Calculated properties

formula, space group, case, functional, remark, result
Fr2SnI4, -, "thin (100)-oriented layer, thickness ≈ 9 Å, indices referred to the ordered cell, Cl substituted for the outermost I", r²SCAN, -, ionization energy 4.54 eV
TaTi3Mo2Pt2, I4mm, -, OFR2, doubtful: it includes the strain energy of another functional's geometry, "E_mix (ref. Ti2MoPt and Ta2MoPt, both P4/mmm) -17.06 meV atom⁻¹"
(111) cubic Y6Al2O surface, "Fm-3m, no. 225", d_slab = 16.4 Å, HISS, -, electron work function 3.62 eV
HfAgGe2, P4/nmm, "(100) surface, 3.8 Å film", rev-vdW-DF2, -, electron work function 4.76 eV